## hexagonal Lu3NiGa2Zn3 in P-62m
GGA-PBEsol results
calculated bandgap energy: 0.0 eV

## orthorhombic SnGe11 in C222, -0.5% biaxial strain in the (010) plane
PET-OMat-S (machine-learned potential) results
V/N: 25 Å³ per atom

## tetragonal HgAl2Po4 in I-4, +2% biaxial strain in the (001) plane
r²SCAN results
E_strained − E_unstrained: 2.591 meV per atom
⟨σ∥⟩ (tension positive): 0.569 GPa

## trigonal HfSn3SSe7 in P3m1
SevenNet-l3i5+D3(BJ) (machine-learned potential) results
bulk modulus B: 31 GPa

## Mg2Cd2ZnS5 in Imm2
mBJ results
onset energy of strong light absorption (abs. coeff. 10/μm): 4.593 eV
optical reflectivity at a wavelength of 589 nm: 12.39 %
589 nm refractive index: 2.086
absorption index k at 589 nm: 0.000
193 nm refractive index: 2.793
absorption index k at 193 nm: 0.920

## monoclinic BaSbAs in P21/m
r²SCAN results
cell length a: 4.660 Å
cell parameter along the b axis: 4.337 Å
c lattice constant: 9.957 Å
crystal density: 5.628 g/cm^3
average nearest-neighbor distance: 2.957 Å
angle between the a and c axes of the conventional cell: 101.6 °

## monoclinic ordered Al0.5Ga0.5S in Cm
r2SCAN+D3(BJ) results
harmonic mean of the directional hole effective masses: 0.577 m_0

## monoclinic ordered Zr0.8Ti0.2O in C2/m
LDA+U results
density of states within about 0.2 eV of the Fermi energy: 0.269 states/eV per atom

## cubic TiP (titanium(III) phosphide) in Fm-3m
GGA-PBEsol results
bulk modulus B: 149 GPa

## tetragonal MgSnO3 (magnesium metastannate) in P4mm, on the lattice of MgTiO3
r2SCAN+rVV10 results
CBM effective mass: 0.28 m_0

## Sc3Pd2In4 in P-6
LAK results
remark: doubtful: it includes the strain energy of another functional's geometry
formation enthalpy: -0.6 eV per atom

## monoclinic C7H3IN4 in P21
HSE06+D3(BJ) results
calculated bandgap energy: 3.5 eV